Calculated properties

According to r²SCAN, the (11-20) surface of Ca3N2 (space group P-3m1) (11.5 Å film) has a specific surface energy of 1.1 J/m².
At the HSE06 level, the (0001) face of InPt₃ (space group #194) (film thickness 9.2 Å) (remark: doubtful: it includes the strain energy of another functional's geometry) shows a specific surface energy of 1.5 J/m².
At the PBEsol level, the (11-20) surface of PtPd (space group P-6m2) (6.8 Å film) shows a specific surface energy of 2.1 J/m².
At the MACE-MPA-0 (machine-learned potential) level, the (010) face of Nb₄Ni (space group #69) (film thickness 6.4 Å) shows a specific surface energy of 2.0 J/m².
According to r²SCAN, the (101̄0) face of CMo₂ (space group #162) (film thickness 13.5 Å) has a specific surface energy of 3.2 J/m².
According to PBEsol, the (001) face of AuBiTe (space group #198) (film thickness 13.8 Å) has a specific surface energy of 0.4 J/m².
At the PBEsol level, the (010) face of SeTe₂Zn₃ (space group #9) (film thickness 18.8 Å) shows a specific surface energy of 0.4 J/m².
According to PET-OMat-S (machine-learned potential), the (100) face of FePdRh (space group #129) (film thickness 5.4 Å) (remark: doubtful: the cells may differ in a second way, such as a distortion that only some of them made, so their differences needn't come from the stated change) has a specific surface energy of 1.9 J/m².
According to r²SCAN+D3(BJ)+SOC, the (010) face of HfNb₂Sn (space group #11) (film thickness 7.2 Å) (remark: doubtful: it includes the strain energy of another functional's geometry) has a specific surface energy of 2.4 J/m².
According to r²SCAN, the (010) face of ordered PbSnSe₀.₅Te₁.₅ (space group #12) (film thickness 8.9 Å) has a specific surface energy of 0.2 J/m².
According to HSE06, the (100) surface of GaAl3BAs5 (space group Imm2) (3.9 Å film) (remark: doubtful: it includes the strain energy of another functional's geometry) has a specific surface energy of 0.6 J/m².
At the r²SCAN+SOC level, the (010) face of Al₃La₃Si (space group #44) (film thickness 6.6 Å) (remark: doubtful: it includes the strain energy of another functional's geometry) shows a specific surface energy of 1.2 J/m².
According to HSE06, the (100) face of Au₃Ga₂Y (space group #12) (film thickness 15.2 Å) (remark: doubtful: it includes the strain energy of another functional's geometry) has a specific surface energy of 1.1 J/m².
At the r²SCAN level, the (010) face of CoNiTe₄ (space group #12) (film thickness 5.7 Å) (remark: doubtful: it includes the strain energy of another functional's geometry) shows a specific surface energy of 0.7 J/m².
At the PET-OMat-S (machine-learned potential) level, the (100) face of AlPt₂Sc₃ (space group #71) (film thickness 7.1 Å) shows a specific surface energy of 1.3 J/m².
According to PBEsol, the (0001) surface of TaAlSi (space group P3212) (6.7 Å film) has a specific surface energy of 2.2 J/m².
At the PBEsol level, the (001) face of Ga₂Ni₄SrY₂ (space group #12) (film thickness 7.8 Å) shows a specific surface energy of 1.6 J/m².
At the vdW-DF2 level, the (112̄0) face of ordered Mg₀.₅Cd₀.₅S₀.₇₅Te₀.₂₅ (space group #156) (film thickness 10.5 Å) (remark: doubtful: it includes the strain energy of another functional's geometry) shows a specific surface energy of 0.3 J/m².
At the HISS level, the (100) face of CrV₅W₂ (space group #139) (film thickness 8.5 Å) (remark: doubtful: it includes the strain energy of another functional's geometry) shows a specific surface energy of 3.2 J/m².
At the PBEsol level, the (010) face of ordered Sc₀.₂₅In₀.₅Ga₀.₂₅N (space group #12) (film thickness 8.0 Å) shows a specific surface energy of 2.0 J/m².
At the r²SCAN level, the (110) face of Ca₂Ga₆Zn (space group #12) (film thickness 10.1 Å) (remark: doubtful: the cells may differ in a second way, such as a distortion that only some of them made, so their differences needn't come from the stated change) shows a specific surface energy of 0.8 J/m².
According to HSE06, the (110) face of Al₄Ni₃Ru (space group #123) (film thickness 10.4 Å) (remark: doubtful: it includes the strain energy of another functional's geometry) has a specific surface energy of 1.9 J/m².
According to r²SCAN, the (100) face of BiPd₃ (space group #51) (film thickness 16.4 Å) has a specific surface energy of 1.0 J/m².
At the HSE06 level, the (010) surface of Tl2Cu2HfSe4 (space group C2/m) (7.7 Å film) shows a specific surface energy of 0.3 J/m².
At the r²SCAN level, the (100) face of Cu₂Si₂Y (space group #139) (film thickness 5.9 Å) shows a specific surface energy of 1.8 J/m².
At the HSE06 level, the (110) surface of PbZrO3 (space group P21/c) (8.7 Å film) shows a specific surface energy of 0.8 J/m².
At the r²SCAN+SOC level, the (100) face of CuNb₂Si₂ (space group #71) (film thickness 12.8 Å) (remark: doubtful: it includes the strain energy of another functional's geometry) shows a specific surface energy of 2.5 J/m².
At the HSE06 level, the (010) face of CrMo₄W₄ (space group #69) (film thickness 4.7 Å) (remark: doubtful: it includes the strain energy of another functional's geometry) shows a specific surface energy of 3.8 J/m².
According to r²SCAN, the (101) face of BaGe₂Mn₂ (space group #139) (film thickness 3.8 Å) (remark: doubtful: it includes the strain energy of another functional's geometry) has a specific surface energy of 0.9 J/m².
At the MACE-MPA-0 (machine-learned potential) level, the (110) face of Pt₃VZn₂ (space group #123) (film thickness 7.8 Å) shows a specific surface energy of 1.7 J/m².
According to PBEsol, the (100) surface of ZrNi2Al5 (space group I4/mmm) (8.0 Å film) has a specific surface energy of 1.9 J/m².
At the TM level, the (110) face of IrRuSc₂ (space group #225) (film thickness 9.0 Å) (remark: doubtful: it includes the strain energy of another functional's geometry) shows a specific surface energy of 2.5 J/m².